Calculated properties

We ran r²SCAN on ZrO₂ (space group P2₁/c) (baddeleyite lattice, a < b < c, β = 99°, stretched along [100], other σ_ij = 0) (remark: not checked against measurements; the functionals may not fail in the same way; the crystal gives way abruptly) and found that its engineering strain corresponding to the ideal tensile strength is 12.2 %.
When the reaction O-SiH(NMe2)2* + NH3 → O-Si(NH2)(NMe2)2* + H2 (co-reactant's ligand exchange; following O-H* + SiH(NMe2)3 → O-SiH(NMe2)2* + HNMe2; the grafted Si is bonded to one O of the surface) on (101) surface of α-cristobalite SiO₂ with 4.9 Q³ silanols per nm² (calculated in a cell of 1.63 square nanometers) is calculated with HSE06-D3(BJ)//r²SCAN+rVV10 with a CCSD(T) cluster correction (remark: r2SCAN+rVV10 missed its lab check on barriers; a higher saddle may lie on the way), the energy barrier relative to the adsorbed reactants is 1.89 eV, the transition state energy E_TS referenced to the non-interacting reactants is 1.25 eV and the reverse barrier height measured from the adsorbed product state is 1.41 eV.
When a Ga atom (bonded to 4 O at 1.82 to 1.88 Å) in amorphous gallium-zinc oxide (1:5 Ga:Zn) (undefected host, quenched structure no. 4) is calculated with r²SCAN with semicore states (remark: such values missed their lab check; a learned potential made the glass), the ⁷¹Ga QCC (C_Q) is 10.3 MHz.
When an O atom (bonded to 3 In and 1 Zn; 2.68 Å from the defect) at interstitial H (charge +1; as a hydroxyl; nearest metals Zn at 2.5 Å, In at 2.6 Å, In at 2.7 Å, In at 2.9 Å and In at 3.1 Å) in amorphous indium-zinc oxide (5:1 In:Zn) is calculated with r²SCAN (remark: such values missed their lab check; a learned potential made the glass), the ¹⁷O quadrupole coupling constant (C_Q) is -1.24 MHz and the quadrupole asymmetry parameter η is 0.87.